Calculated properties

Q: What does r2SCAN give for C in fcc Cu at the Σ = 11 symmetric tilt boundary, GB plane (332), rotation axis [1-10] (energetically preferred site, 1.20 nm² of boundary area per solute atom)?
A: The shortest C-Cu distance from the solute is 2.04 Å, the Bader charge of the C solute is -1.03 e and the Voronoi volume of the C solute is 7.9 Å³.

Task: estimate the r2SCAN result for a Zn atom (neighbours O at 1.88, 1.92 and 1.95 Å; H at 1.67 Å; nearest metal Zn at 2.96 Å; 1.67 Å from the defect) at interstitial H (charge -1; as H on metal; nearest metals Zn at 1.7 Å, In at 1.8 Å, In at 3.1 Å, Zn at 3.1 Å and In at 3.3 Å) in In-Zn-O in the amorphous phase (In:Zn at. ratio 1:1) (remark: such values missed their lab check; a learned potential made the glass; usually not the lowest form at this charge; includes a lasting rearrangement of the glass).
Answer: quadrupole coupling C_Q of ⁶⁷Zn 15.1 MHz and field-gradient asymmetry η 0.24

Q: What does r²SCAN+rVV10 give for an isolated W adatom on Cl-terminated Si(100)-(2×1) (one Cl per dimer atom) (remark: this method missed its lab check on barriers; a lower route may have been missed; the adatom is metastable, as it's lower once it enters or rearranges the surface; it may sink or react before it hops; it lies within the top layers, so is no ordinary adatom)?
A: The hopping diffusion barrier in the easiest direction is 1.474 eV.

Task: estimate the RPBE on r²SCAN geometries result for vanadium in place of an tantalum atom in amorphous Ru50Ta50 (mean of the per-site values) (remark: not checked against measurements; a learned potential made the glass; only 2 sites gave a value; sites were chosen for an easy hop of the host's atom).
Answer: barrier to hop into a neighbouring Ta vacancy 0.69 eV

Q: What does RPBE give for atomic Br adsorbed on clean Mo(110) (θ = 0.89 nm⁻²) (remark: the same calculation in r2SCAN+rVV10 missed its lab check)?
A: The adsorption energy (negative if bound) is -3.49 eV and the adsorption energy (against half a free Br2 molecule) is -2.37 eV.

Q: What does r²SCAN+rVV10 give for an inhibitor layer of phenol (bound by phenol → C6H5O* + ½ H2) on bare Ru(0001) surface (A = 1.57 nm², θ = 0.6 molecules nm⁻²)?
A: The mean length of the O-Ru bonds to the surface is 2.09 Å, the mean length of the C-Ru bonds to the surface is 2.29 Å, the mean Bader charge of a molecule's largest adsorbed fragment is -0.70 e and the change in the cell's dipole moment from the uninhibited surface (positive if its positive end points outward) is 0.43 e Å.

Q: What does r²SCAN with semicore states give for an O atom (bonded to 1 In and 2 Ga at 1.87 to 2.33 Å) in amorphous 2:2:1 indium-gallium-zinc oxide (melt-quench model no. 3, without defects) (remark: such values missed their lab check; a learned potential made the glass)?
A: The quadrupole coupling C_Q of ¹⁷O is 3.79 MHz.

Task: estimate the HSE06 on r²SCAN geometries result for F interstitial at the C-core 90° basal Shockley partial dislocation in SiC (P6_3mc) (4H polytype, Burgers vector 1/3⟨1-100⟩, line along ⟨11-20⟩, glide plane (0001), core structure: glide set, with the single-period reconstruction, one defect per 12.3 Å of line) (remark: the same calculation in r2SCAN missed its lab check in Si; the clean core has a lower form, which was corrected for; the core shifts or is rebuilt, so it depends on the defects' spacing).
Answer: binding energy to the dislocation (positive if they attract, Fermi level at mid-gap, charge +2 at the core and -1 in the bulk) 2.61 eV, binding energy to the dislocation (positive if they attract, charge +1) 3.72 eV and binding energy to the dislocation (positive if they attract, charge -1) 1.59 eV

Task: estimate the LDA result for monoclinic (P21/c) ZrO2 (clamped to the polar phase's (011) plane at -3% biaxial strain, in its own lowest orientation) (remark: not checked against measurements).
Answer: mean static permittivity (at fixed strain) 20.3, static permittivity normal to the film (at fixed strain, with its long axis at about 45° to the film's normal, its twofold axis in the film's plane and the normal within its acute angle) 19.2, mean optical permittivity 5.26, lowest principal static permittivity (at fixed strain) 16.8, middle principal static permittivity (at fixed strain) 20.2 and highest principal static permittivity (at fixed strain) 23.9

Task: estimate the ωB97M-V/C-PCM//B3LYP-D4 result for Si-O bond cleavage in SiF3-OB(OH)2 (a borosilicate glass cluster model) by HF with H3O⁺ in aqueous solution (associative mechanism, not the lowest pathway located, 3 additional explicit waters, preformed etchant complex at 1 mol/L) (remark: this method missed its lab check).
Answer: Gibbs energy barrier at 25 °C (largest rise from the reactants or any minimum reached first) 68.1 kJ/mol

Task: estimate the r²SCAN ΔSCF on r²SCAN+rVV10 geometries result for a C atom (bonded to O and 2 C; one of 2 alike) of intact adsorbed acetylacetone (enol) on bare GaAs(110) (coverage 0.74 per nm²) (remark: not checked against measurements).
Answer: initial-state part of the C 1s shift (relative to C bonded to O and 2 C in gaseous Hacac, 1.25, 1.43 and 1.50 Å from its heavy neighbours) 1.74 eV

Q: What does r²SCAN+rVV10 give for the reaction [C2H5O]* + Ru(tmm)(CO)3 → [C2H5O]Ru(tmm)(CO)2* + CO (Ru(tmm)(CO)3 = tricarbonyl(trimethylenemethane)ruthenium) at a full inhibitor layer of ethanol (bound by EtOH + OH* → C2H5O* + H2O; 5.4 per nm²) on amorphous Al2O3 with 7.2 OH per nm² (1.11 nm² cell) (remark: one patch of a glass that a learned potential made; the slab has a lower form)?
A: The reacting Ru-O distance at the transition state is 3.62 Å and the reacting Ru-C distance at the transition state is 3.13 Å.

Task: estimate the r²SCAN-D4//ωB97X-D3(BJ) result for the gas-phase ligand exchange Ta(CH3)3Cl2 + Si2H6 → TaH(CH3)3Cl + SiH3SiH2Cl (remark: not checked against measurements).
Answer: reaction enthalpy at 298 K 102.0 kJ/mol

Q: What does scalar-relativistic r²SCAN give for the nitrogen–palladium neutral-atom pair in isolation (palladium projectile, nitrogen target at rest, energies in the laboratory system, classical scattering by the repulsive branch of the lowest state identified) (remark: not checked against measurements)?
A: The nuclear stopping cross section (at 860 eV) is 434 eV Å², the nuclear stopping cross section (at 2579 eV) is 800 eV Å², the nuclear stopping cross section (at 8598 eV) is 1360 eV Å² and the nuclear stopping cross section (at 25793 eV) is 1830 eV Å².

Q: What does RPBE//r²SCAN+rVV10 give for the reaction Y* + F* + CH3OH(g) → Y(OCH3)* + HF(g) at a top Y atom (originally bonded to 8 F) on YF3(010) slab (1.66 nm² surface cell) (remark: not checked against measurements)?
A: The reaction energy of the ligand's uptake is 0.80 eV.

Task: estimate the PBE0-D3(BJ) on r²SCAN+rVV10 geometries result for the reaction Si-N + HCl → Si-Cl + H-N of one molecule with one Si-N bond in amorphous Si3N4 network (single typical site: bond length 1.8 Å, Si under attack with 4 N neighbors, departing N with 3 Si neighbors and angles to the bond of 100° and 135°) (remark: a learned potential made the glass; the molecule splits at another bond first).
Answer: calculated gap of the cell at Γ (in the product) 5.34 eV

Q: What does CCSD(T)//PBE0-D3(BJ) give for the gas-phase reaction GaH → Ga + H (remark: not checked against measurements)?
A: The bond dissociation enthalpy at 298 K is 274.3 kJ/mol.

Q: What does r²SCAN+rVV10 give for a surface W atom (bonded to 10 W, and to 2 C of the adsorbate; level with the adsorbate-free surface's top heavy atom; one of 2 alike) beside reacted hexafluorobutadiene (split into 3 × F (on W) and C4F3 (on W)) on pristine W(110) (θ = 0.88 nm⁻²) (remark: other products may be lower)?
A: The shortest bond length W-W is 2.64 Å, the longest bond length W-W is 3.17 Å, the shortest bond length W-C (to the adsorbate) is 2.16 Å and the longest bond length W-C (to the adsorbate) is 2.25 Å.

Q: What does rev-vdW-DF2 give for the reaction IrH(PF3)4(g) + 5/2 [Al(N(CH3)2)3]2(g) → IrAl(s) + 4 AlF3(g) + 15 CH3NCH2(g) + 2 H2(g) + 4 PH3(g) (remark: this method missed its lab check, putting depositions too far uphill)?
A: The electronic reaction energy is 17.34 eV, the reaction free energy with each gas at 1 bar (200 °C) is -2.67 eV, the reaction free energy with each gas at 1 bar (300 °C) is -6.24 eV and the reaction free energy with each gas at 1 bar (400 °C) is -9.79 eV.

Q: What does PBEsol give for wurtzite-type AlN with indium substituted on 16.7% of the cation sites ((0001) film, equibiaxial strain +2%, one SQS realization, cell contents Al40In8N48) (remark: the same calculation in r2SCAN+rVV10 missed its lab check)?
A: The electromechanical coupling kt² is 10.2 %.

Q: What does DD-RSH-CAM give for Cr(Ge) in cristobalite-like GeSe2 (I-42d) (remark: this method missed its lab check)?
A: The highest stable charge is 1 e and the lowest stable charge is -2 e.

Q: What does LAK on r²SCAN geometries give for an In atom (bonded to 6 O; 2.74 Å from the defect) at interstitial H (charge -1; as H on metal; nearest metals Zn at 1.8 Å, Ga at 1.8 Å, In at 2.1 Å, In at 2.7 Å and Zn at 3.1 Å) in amorphous form of InGaZnO4 (remark: such values missed their lab check, which had only other elements; a learned potential made the glass; usually not the lowest form at this charge; the sign means little, as η is near 1)?
A: The quadrupole coupling C_Q of ¹¹⁵In is -66 MHz.

Task: estimate the PBEsol ΔSCF on HSE06 geometries result for a Ga atom (bonded to 5 O at 1.88 to 2.12 Å; 5.9 Å into the amorphous InGaZn4O7 from the interface) in a stack of a-Al2O3-coated a-InGaZn4O7 (remark: atoms' shifts narrowly missed their lab check; one small model of the interface).
Answer: core-level Ga 2p binding-energy shift (relative to the mean line inside the amorphous InGaZn4O7) 0.35 eV, initial-state part of the Ga 2p shift (relative to the mean line inside the amorphous InGaZn4O7) 0.38 eV and final-state (screening) part of the Ga 2p shift (relative to the mean line inside the amorphous InGaZn4O7) -0.03 eV

Task: estimate the optB88-vdW//rev-vdW-DF2 result for the reaction (Cp)* → cyclo[CCHCHCHCH]* + H* on Rh(111) precovered with 3.0 I per nm² (surface cell area 1.01 nm²) (remark: the same calculation in rev-vdW-DF2 missed its lab check on clean surfaces' barriers).
Answer: activation barrier from the adsorbed reactant 1.26 eV, reverse activation barrier from the separately adsorbed products 0.49 eV and energy of the transition state less that on the clean surface, both relative to the gas 0.18 eV